First-principles data

| formula | system | theory | remark | Gibbs energy barrier at 25 °C (largest rise from the reactants or any minimum reached first) [kJ/mol] | log10 of the Eyring rate per bond in s⁻¹ (25 °C, 1 mol/L of etchant) |
|---|---|---|---|---|---|
| reaction of NH₂OH, via its O atom, with the SiO₂ cluster model Si(OH)₃-OSiH₃ that breaks the Si–O bond in aqueous solution | 3 additional explicit water molecules, 1 M etchant, associative mechanism | r2SCAN-D4/SMD//B3LYP-D4 | this method missed its lab check | 79.9 | -1.2 |
| Si-Si scission by OH⁻(aq) (Si model cluster: SiH₂(OH)-Si(OH)₃) | 3 additional explicit water molecules, 1 M etchant, associative mechanism | LC-ωPBE-D3(BJ)/SMD//B3LYP-D4 | this method missed its lab check | 65.2 | 1.4 |